compound  space group  system  observed  functional  remark  result
Ba3W2O9  R-3c  -  -  HSE06  -  calculated minimum direct band gap 5.08 eV; calculated fundamental gap including spin–orbit effects 4.98 eV
La8RuV7O32  P1, no. 1  -  -  HSE06  -  ΔEf -2.98 eV per atom
Ta2Co21B6  Fm-3m, no. 225  -  -  r2SCAN  -  site magnetic moment (max.) 2.11 Bohr magnetons; magnetization 1.01 T; abs((N_↑ − N_↓)/(N_↑ + N_↓)) at EF 40 %; energy gain of the FM state over the most stable alternative spin configuration 18 meV per magnetic atom
Cd2ZnTe2Se  Cmc2_1, no. 36  -  -  r2SCAN+rVV10  -  density ρ 5.74 g/cm³; energy relative to competing phases 30 meV per atom; cohesive energy (E_coh) 2.60 eV per atom
ZnMoN2  P6_3mc, no. 186  compare: mixture  -  LDA  -  band gap calculated within the local density approximation 0.00 eV
CeRuRh  Imma, no. 74  (110) slab  -  r2SCAN  -  surface energy σ 1.41 J/m^2
NaTaN2  R-3m, no. 166  -  -  r2SCAN  -  density ρ 8.10 g/cm³; energy relative to competing phases -166 meV per atom; cohesive energy (E_coh) 5.77 eV per atom
Ni3B  Pnma  (301) surface, no spin  -  PBEsol  -  workfunction 5.10 eV
Rb3Pt4Tl4  I-43m, no. 217  -  -  PBEsol  -  modulus of rigidity 22 GPa; elastic modulus (E) 59 GPa
Ga11O15N  P1, no. 1  -  -  HSE06  -  ΔEf -1.81 eV per atom
Ga7Ti8IrF48  P-1, no. 2  -  -  r2SCAN+U  -  ΔEf -3.21 eV per atom
Bi  Fm-3m, no. 225  spin polarization neglected  Bi (R-3m): cohesive energy = 207 kJ/mol, or 2.15 eV per atom (atomisation energy); Bi (rhombohedral, R-3m): density = 9.8 g/cm³ (298 K)  r2SCAN  -  density ρ 11.08 g/cm³; cohesive energy (E_coh) 1.98 eV per atom; DOS at EF 0.697 per eV per atom
Co9Ge4B2  I-42m  -  -  r2SCAN  -  particle elongation (Gibbs–Wulff construction) 1.051; equilibrium crystal shape (ECS) flatness 1; area fraction of the dominant facet family in the Wulff shape 33 %; weighted surface energy of the Wulff shape 1.76 J/m^2; E_form (5 nm NP) 0.043 eV per atom; particle sphericity from the Wulff construction 0.94
Y4C7  P21/c  -  -  r2SCAN  -  modulus of rigidity 68 GPa; elastic modulus (E) 172 GPa
CaInIO6  P-31c  -  -  r2SCAN  -  volume per atom 13.5 A^3/atom
V12Al3C8  P6_3/mcm, no. 193  interstitial sulfur atom  -  r2SCAN  -  binding energy Eb of one inserted S atom -1.46 eV; relaxation volume Ω_rel of an interstitial sulfur atom 13.5 Å³; net cell magnetic moment change ΔM for one added S atom 0.00 Bohr magnetons
Y3MgCu4  R-3m, no. 166  -  -  r2SCAN  -  calculated bandgap energy 0.00 eV
Cs3ReN3  P2_1/c, no. 14  -  -  HSE06  -  calculated minimum direct band gap 2.19 eV
Ca2ZnTeS2  Cmc21  -  -  HSE06  -  calculated minimum direct band gap 3.50 eV; calculated fundamental gap including spin–orbit effects 3.29 eV; density ρ 3.07 g/cm³; energy relative to competing phases 227 meV per atom
NdAu2Ge2  I4/mmm, no. 139  (112) slab  -  r2SCAN  -  surface energy σ 0.87 J/m^2
BaMgO2  Cmcm, no. 63  -  -  r2SCAN  -  B0 94 GPa
CaGd2Ni2Sn7  Cmmm, no. 65  (151) slab  -  r2SCAN  -  ΔE_ads of undissociated H2 at the r²SCAN level -0.21 eV
CaMgPd  Pnma, no. 62  -  -  r2SCAN+rVV10  -  ΔEf -0.57 eV per atom
chalcopyrite AgInSe2  I-42d, no. 122  elements: metals  -  r2SCAN+rVV10  -  ΔE for the lowest-energy site swap of two unlike atoms 1.05 eV
Ni2Cu  P-3m1  (0001) surface  -  the study of adsorption in HSE06+D4 (starting from r2SCAN's structures)  -  HSE06-D4 Ead of C 3.30 eV; ΔE_ads(CH3) at the HSE06-D4 level 0.45 eV; difference in adsorption energies (C minus CH3) at the HSE06-D4 level 2.84 eV
NiRu5Al6  Immm, no. 71  -  -  r2SCAN  -  modulus of rigidity 114 GPa; elastic modulus (E) 290 GPa
ordered Cd0.2Zn0.8Se0.8S0.2  Imm2, no. 44  -  -  r2SCAN  -  volume per atom 23.2 A^3/atom
Ta5Ni8  R-3m, no. 166  -  -  r2SCAN  -  net magnetic moment μ 0.00 Bohr magnetons per atom
Ti4NbO8  Cm  -  -  r2SCAN+U+rVV10  the magnetic order is undecided  site magnetic moment (max.) 0.73 Bohr magnetons; magnetization 0.08 T; abs((N_↑ − N_↓)/(N_↑ + N_↓)) at EF 89 %
TaPt3  P6_3/mmc, no. 194  (10-10) slab  -  r2SCAN  -  workfunction 5.17 eV
LiSnTe2  C2/c, no. 15  -  -  r2SCAN+rVV10  -  B0 36 GPa
(HNO3)(XeF2)  Pnma, no. 62  -  -  r2SCAN+D4  -  modulus of rigidity 6 GPa; elastic modulus (E) 16 GPa